[PBEsol ΔSCF on HSE06 geometries] Si(001)/SiO2/Hf0.5Zr0.5O2 stack, O atom (bonded to 3 Zr at 2.04 to 2.48 Å; 2.4 Å from the defect's centre; 3.7 Å into the amorphous Hf0.5Zr0.5O2 from the SiO2/Hf0.5Zr0.5O2 interface nearest the channel's lower face) at an O vacancy (charge 0; 2.8 Å into the amorphous Hf0.5Zr0.5O2 from the SiO2/Hf0.5Zr0.5O2 interface nearest the channel's lower face) in a stack (remark: atoms' shifts narrowly missed their lab check; one small model of the interface; a final state kept from drawing electrons into an empty level; includes this model's interface dipole): O 1s binding energy shift with respect to the average peak position within the amorphous SiO2 on top of the channel without the defect = -1.66 eV, initial-state term of the O 1s binding-energy shift relative to the average line in the amorphous SiO2 on the channel's top face without the defect = 0.05 eV, final-state contribution to the O 1s core-level shift, referenced to the mean line in the defect-free amorphous SiO2 on the channel's upper face = -1.71 eV